crystal & symmetry & method & field gradient Vzz (N) [×10²¹ V/m²] & field gradient's asymmetry (N) & quadrupole coupling size (N) [MHz] & highest NQR line (N) [MHz] \\
\hline
C$_{10}$H$_{10}$AuCl$_{5}$N$_{2}$ & Ibam & r2SCAN+rVV10 & 1.88 & 0.85 & 0.928 & 0.893 \\